Simulation summary

crystal; case; functional; remark; result
pair of neutral V and La atoms in vacuum; lowest potential curve found, separated-atom asymptote set to zero; scalar-relativistic CCSD(T); "not checked against measurements; less sure, as one determinant describes the pair poorly"; interaction energy ΔE_int at 1.8 Å 1.743 eV
an isolated pair of neutral Ru and In atoms; lowest electronic state found, relative to the separate atoms; scalar-relativistic ωB97M-V; not checked against measurements; "interaction energy ΔE_int at 0.35 Å 8462.8 eV; interaction energy ΔE_int at 0.4 Å 5806.9 eV; interaction energy ΔE_int at 0.45 Å 4164.0 eV; interaction energy ΔE_int at 0.5 Å 3087.6 eV; interaction energy ΔE_int at 0.6 Å 1766.2 eV; interaction energy ΔE_int at 0.7 Å 1014.3 eV"
pair of neutral Ba and Pt atoms in vacuum; lowest potential curve found, separated-atom asymptote set to zero; scalar-relativistic MP2; not checked against measurements; "interaction energy ΔE_int at 0.45 Å 6356.6 eV; interaction energy ΔE_int at 0.5 Å 4599.3 eV; interaction energy ΔE_int at 0.6 Å 2559.2 eV; interaction energy ΔE_int at 0.7 Å 1474.0 eV; interaction energy ΔE_int at 0.9 Å 550.5 eV; interaction energy ΔE_int at 1 Å 342.0 eV"
pair of neutral Cd and Xe atoms in vacuum; lowest potential curve found, separated-atom asymptote set to zero; scalar-relativistic ωB97M-V; not checked against measurements; "interaction energy ΔE_int at 0.35 Å 9455.0 eV; interaction energy ΔE_int at 0.4 Å 6598.5 eV; interaction energy ΔE_int at 0.45 Å 4788.1 eV; interaction energy ΔE_int at 0.5 Å 3551.2 eV; interaction energy ΔE_int at 0.6 Å 2011.6 eV; interaction energy ΔE_int at 0.7 Å 1179.7 eV"
pair of neutral Mg and Bi atoms in vacuum; lowest potential curve found, separated-atom asymptote set to zero; scalar-relativistic r²SCAN; "not checked against measurements; lacks spin-orbit coupling, which matters here"; "interaction energy ΔE_int at 1 Å 132.0 eV; interaction energy ΔE_int at 1.1 Å 85.98 eV; interaction energy ΔE_int at 1.2 Å 57.35 eV; interaction energy ΔE_int at 1.3 Å 39.11 eV; interaction energy ΔE_int at 1.4 Å 27.17 eV; interaction energy ΔE_int at 1.5 Å 18.99 eV"
pair of neutral Ne and Tc atoms in vacuum; lowest potential curve found, separated-atom asymptote set to zero; scalar-relativistic Hartree-Fock; not checked against measurements; "interaction energy ΔE_int at 1.1 Å 49.10 eV; interaction energy ΔE_int at 1.2 Å 32.75 eV; interaction energy ΔE_int at 1.3 Å 21.99 eV; interaction energy ΔE_int at 1.4 Å 15.04 eV; interaction energy ΔE_int at 1.5 Å 10.34 eV; interaction energy ΔE_int at 1.6 Å 6.951 eV"
pair of neutral Mo and Re atoms in vacuum; lowest potential curve found, separated-atom asymptote set to zero; scalar-relativistic MP2; "not checked against measurements; lacks spin-orbit coupling, which matters here; far from CCSD(T), as second order isn't enough"; "interaction energy ΔE_int at 1.4 Å 19.71 eV; interaction energy ΔE_int at 1.5 Å 6.674 eV; interaction energy ΔE_int at 1.6 Å -1.584 eV; interaction energy ΔE_int at 1.8 Å -7.684 eV"
pair of neutral Li and Ag atoms in vacuum; lowest potential curve found, separated-atom asymptote set to zero; scalar-relativistic ωB97M-V; not checked against measurements; "interaction energy ΔE_int at 1.4 Å 3.977 eV; interaction energy ΔE_int at 1.5 Å 2.158 eV; interaction energy ΔE_int at 1.6 Å 0.891 eV; interaction energy ΔE_int at 1.8 Å -0.639 eV; interaction energy ΔE_int at 2 Å -1.396 eV"
pair of neutral C and Na atoms in vacuum; lowest potential curve found, separated-atom asymptote set to zero; scalar-relativistic r²SCAN; not checked against measurements; "interaction energy ΔE_int at 0.3 Å 739.4 eV; interaction energy ΔE_int at 0.35 Å 524.0 eV; interaction energy ΔE_int at 0.4 Å 375.3 eV; interaction energy ΔE_int at 0.45 Å 271.7 eV; interaction energy ΔE_int at 0.5 Å 199.2 eV; interaction energy ΔE_int at 0.6 Å 111.3 eV"
an isolated pair of neutral Pd and Pb atoms; lowest electronic state found, relative to the separate atoms; scalar-relativistic LDA; "not checked against measurements; lacks spin-orbit coupling, which matters here"; "interaction energy ΔE_int at 2 Å -0.868 eV; interaction energy ΔE_int at 2.2 Å -3.029 eV; interaction energy ΔE_int at 2.4 Å -3.529 eV"
an isolated pair of neutral K and Rb atoms; lowest electronic state found, relative to the separate atoms; scalar-relativistic MP2; not checked against measurements; "interaction energy ΔE_int at 2.6 Å 0.847 eV; interaction energy ΔE_int at 2.8 Å 0.404 eV; interaction energy ΔE_int at 3 Å 0.114 eV; interaction energy ΔE_int at 3.25 Å -0.127 eV; interaction energy ΔE_int at 3.5 Å -0.275 eV"
pair of neutral Cl and Co atoms in vacuum; lowest potential curve found, separated-atom asymptote set to zero; scalar-relativistic ωB97M-V; not checked against measurements; "interaction energy ΔE_int at 0.2 Å 8741.7 eV; interaction energy ΔE_int at 0.25 Å 5469.5 eV; interaction energy ΔE_int at 0.3 Å 3573.0 eV; interaction energy ΔE_int at 0.35 Å 2400.9 eV; interaction energy ΔE_int at 0.4 Å 1662.3 eV; interaction energy ΔE_int at 0.45 Å 1191.2 eV"
pair of neutral Co and Zn atoms in vacuum; lowest potential curve found, separated-atom asymptote set to zero; scalar-relativistic PBE0; not checked against measurements; "interaction energy ΔE_int at 1.2 Å 35.51 eV; interaction energy ΔE_int at 1.3 Å 22.77 eV; interaction energy ΔE_int at 1.4 Å 14.70 eV; interaction energy ΔE_int at 1.5 Å 9.310 eV; interaction energy ΔE_int at 1.6 Å 5.803 eV; interaction energy ΔE_int at 1.8 Å 1.998 eV"
pair of neutral B and C atoms in vacuum; lowest potential curve found, separated-atom asymptote set to zero; scalar-relativistic PBE0; not checked against measurements; "interaction energy ΔE_int at 0.05 Å 6368.0 eV; interaction energy ΔE_int at 0.07 Å 4098.8 eV; interaction energy ΔE_int at 0.1 Å 2491.0 eV; interaction energy ΔE_int at 0.125 Å 1783.0 eV; interaction energy ΔE_int at 0.15 Å 1330.2 eV; interaction energy ΔE_int at 0.2 Å 795.1 eV"
pair of neutral Y and I atoms in vacuum; lowest potential curve found, separated-atom asymptote set to zero; scalar-relativistic Hartree-Fock; not checked against measurements; "interaction energy ΔE_int at 1.4 Å 65.01 eV; interaction energy ΔE_int at 1.5 Å 46.45 eV; interaction energy ΔE_int at 1.6 Å 32.93 eV; interaction energy ΔE_int at 1.8 Å 15.09 eV; interaction energy ΔE_int at 2 Å 5.717 eV; interaction energy ΔE_int at 2.2 Å 0.817 eV"
pair of neutral Sn and Cs atoms in vacuum; lowest potential curve found, separated-atom asymptote set to zero; scalar-relativistic PBE0; not checked against measurements; "interaction energy ΔE_int at 0.35 Å 9855.8 eV; interaction energy ΔE_int at 0.4 Å 6908.4 eV; interaction energy ΔE_int at 0.45 Å 4973.4 eV; interaction energy ΔE_int at 0.5 Å 3671.8 eV; interaction energy ΔE_int at 0.6 Å 2055.4 eV; interaction energy ΔE_int at 0.7 Å 1220.7 eV"
pair of neutral W and Os atoms in vacuum; lowest potential curve found, separated-atom asymptote set to zero; scalar-relativistic Hartree-Fock; not checked against measurements; "interaction energy ΔE_int at 0.45 Å 7422.6 eV; interaction energy ΔE_int at 0.5 Å 5217.6 eV; interaction energy ΔE_int at 0.6 Å 2629.4 eV; interaction energy ΔE_int at 0.7 Å 1424.8 eV; interaction energy ΔE_int at 0.8 Å 807.9 eV; interaction energy ΔE_int at 0.9 Å 470.6 eV"
an isolated pair of neutral Sc and Co atoms; lowest electronic state found, relative to the separate atoms; scalar-relativistic LDA; not checked against measurements; "interaction energy ΔE_int at 1.1 Å 25.62 eV; interaction energy ΔE_int at 1.2 Å 11.31 eV; interaction energy ΔE_int at 1.3 Å 2.881 eV; interaction energy ΔE_int at 1.4 Å -1.838 eV; interaction energy ΔE_int at 1.5 Å -4.298 eV; interaction energy ΔE_int at 1.6 Å -5.439 eV"
pair of neutral N and Sr atoms in vacuum; lowest potential curve found, separated-atom asymptote set to zero; scalar-relativistic CCSD(T); "not checked against measurements; less sure, as one determinant describes the pair poorly"; interaction energy ΔE_int at 1 Å 42.98 eV
pair of neutral Li and N atoms in vacuum; lowest potential curve found, separated-atom asymptote set to zero; scalar-relativistic CCSD(T); not checked against measurements; "interaction energy ΔE_int at 0.05 Å 4503.2 eV; interaction energy ΔE_int at 0.07 Å 2905.8 eV; interaction energy ΔE_int at 0.1 Å 1773.4 eV; interaction energy ΔE_int at 0.125 Å 1275.2 eV; interaction energy ΔE_int at 0.15 Å 956.7 eV; interaction energy ΔE_int at 0.2 Å 578.0 eV"
pair of neutral Rh and Xe atoms in vacuum; lowest potential curve found, separated-atom asymptote set to zero; scalar-relativistic MP2; not checked against measurements; "interaction energy ΔE_int at 0.35 Å 9062.5 eV; interaction energy ΔE_int at 0.4 Å 6274.5 eV; interaction energy ΔE_int at 0.45 Å 4544.5 eV; interaction energy ΔE_int at 0.5 Å 3378.4 eV; interaction energy ΔE_int at 0.6 Å 1922.3 eV; interaction energy ΔE_int at 0.7 Å 1110.7 eV"
pair of neutral S and Sb atoms in vacuum; lowest potential curve found, separated-atom asymptote set to zero; scalar-relativistic PBE0; not checked against measurements; "interaction energy ΔE_int at 2 Å -2.844 eV; interaction energy ΔE_int at 2.2 Å -3.519 eV"
pair of neutral K and Sn atoms in vacuum; lowest potential curve found, separated-atom asymptote set to zero; scalar-relativistic MP2; not checked against measurements; "interaction energy ΔE_int at 2.2 Å 2.006 eV; interaction energy ΔE_int at 2.4 Å 0.363 eV; interaction energy ΔE_int at 2.6 Å -0.591 eV; interaction energy ΔE_int at 2.8 Å -1.103 eV"
an isolated pair of neutral C and Lu atoms; lowest electronic state found, relative to the separate atoms; scalar-relativistic r²SCAN; not checked against measurements; "interaction energy ΔE_int at 0.5 Å 646.8 eV; interaction energy ΔE_int at 0.6 Å 359.6 eV; interaction energy ΔE_int at 0.7 Å 206.2 eV; interaction energy ΔE_int at 0.8 Å 118.2 eV; interaction energy ΔE_int at 0.9 Å 67.57 eV; interaction energy ΔE_int at 1 Å 38.59 eV"
pair of neutral Br and Nb atoms in vacuum; lowest potential curve found, separated-atom asymptote set to zero; scalar-relativistic r²SCAN; not checked against measurements; "interaction energy ΔE_int at 0.7 Å 688.1 eV; interaction energy ΔE_int at 0.8 Å 428.5 eV; interaction energy ΔE_int at 0.9 Å 276.8 eV; interaction energy ΔE_int at 1 Å 181.1 eV; interaction energy ΔE_int at 1.1 Å 119.3 eV; interaction energy ΔE_int at 1.2 Å 78.91 eV"
an isolated pair of neutral C and Cd atoms; lowest electronic state found, relative to the separate atoms; scalar-relativistic ωB97M-V; not checked against measurements; "interaction energy ΔE_int at 1.6 Å 2.319 eV; interaction energy ΔE_int at 1.8 Å 0.144 eV; interaction energy ΔE_int at 2 Å -0.648 eV"
an isolated pair of neutral Pd and La atoms; lowest electronic state found, relative to the separate atoms; scalar-relativistic ωB97M-V; not checked against measurements; "interaction energy ΔE_int at 1.4 Å 36.76 eV; interaction energy ΔE_int at 1.5 Å 21.83 eV; interaction energy ΔE_int at 1.6 Å 12.31 eV; interaction energy ΔE_int at 1.8 Å 2.415 eV; interaction energy ΔE_int at 2 Å -1.302 eV; interaction energy ΔE_int at 2.2 Å -2.482 eV"
an isolated pair of neutral Ne and Ta atoms; lowest electronic state found, relative to the separate atoms; scalar-relativistic MP2; "not checked against measurements; lacks spin-orbit coupling, which matters here"; "interaction energy ΔE_int at 0.8 Å 191.3 eV; interaction energy ΔE_int at 0.9 Å 118.5 eV; interaction energy ΔE_int at 1 Å 75.48 eV; interaction energy ΔE_int at 1.1 Å 48.78 eV; interaction energy ΔE_int at 1.2 Å 31.70 eV; interaction energy ΔE_int at 1.3 Å 20.77 eV"
pair of neutral Zr and Te atoms in vacuum; lowest potential curve found, separated-atom asymptote set to zero; scalar-relativistic PBE0; not checked against measurements; "interaction energy ΔE_int at 0.8 Å 608.8 eV; interaction energy ΔE_int at 0.9 Å 382.4 eV; interaction energy ΔE_int at 1 Å 251.0 eV; interaction energy ΔE_int at 1.1 Å 169.3 eV; interaction energy ΔE_int at 1.2 Å 115.5 eV; interaction energy ΔE_int at 1.3 Å 78.61 eV"
an isolated pair of neutral Rb and Cs atoms; lowest electronic state found, relative to the separate atoms; scalar-relativistic r²SCAN; not checked against measurements; "interaction energy ΔE_int at 1.4 Å 71.17 eV; interaction energy ΔE_int at 1.5 Å 52.45 eV; interaction energy ΔE_int at 1.6 Å 38.62 eV; interaction energy ΔE_int at 1.8 Å 20.96 eV; interaction energy ΔE_int at 2 Å 11.53 eV; interaction energy ΔE_int at 2.2 Å 6.386 eV"
an isolated pair of neutral Cl and Rb atoms; lowest electronic state found, relative to the separate atoms; scalar-relativistic ωB97M-V; not checked against measurements; "interaction energy ΔE_int at 0.5 Å 1222.8 eV; interaction energy ΔE_int at 0.6 Å 695.5 eV; interaction energy ΔE_int at 0.7 Å 434.6 eV; interaction energy ΔE_int at 0.8 Å 286.6 eV; interaction energy ΔE_int at 0.9 Å 192.9 eV; interaction energy ΔE_int at 1 Å 129.8 eV"
pair of neutral N and Cs atoms in vacuum; lowest potential curve found, separated-atom asymptote set to zero; scalar-relativistic Hartree-Fock; not checked against measurements; "interaction energy ΔE_int at 1.8 Å 4.177 eV; interaction energy ΔE_int at 2 Å 2.191 eV; interaction energy ΔE_int at 2.2 Å 1.081 eV"